First-principles data

Formula  Space group  Theory  Lowest optical phonon at the zone centre (negative if imaginary) [cm⁻¹]
monoclinic Sc₂GeSe₄  No. 12  DFT (r2SCAN)  38.09
monoclinic RbKI₂O₆  No. 6  SevenNet-0 (machine-learned potential)  -44.40